formula  case  functional  remark  ⁷¹Ga C_Q [MHz]
amorphous InGaZnO$_{4}$ quenched at 270 K/ps  Ga atom (bonded to 4 O; 3.50 Å from the defect) at interstitial H (charge -1; as a hydroxyl; nearest metals Zn at 2.6 Å, Zn at 2.7 Å, Zn at 2.8 Å, In at 2.9 Å and In at 3.3 Å)  LAK on r2SCAN geometries  such values missed their lab check; a learned potential made the glass; metals trap two of the electrons, and in HSE06 such forms are almost never as stable as charge +1; includes a lasting rearrangement of the glass  -24.0